B3LYP-D4/C-PCM with no outer waters run on Hf(C2H4NO2)2(OH)4²⁻ (aq), pentagonal bipyramidal, singlet, ligand bound by 2 amine N and 1 carboxyl O; ligand, in any protonation state: glycinate finished: bond length from Hf to the ligand's carboxyl O = 2.317 Å, shortest bond length from Hf to the ligand's amine N = 2.438 Å, longest bond length from Hf to the ligand's amine N = 2.452 Å, shortest bond length from Hf to hydroxide = 2.076 Å, longest bond length from Hf to hydroxide = 2.102 Å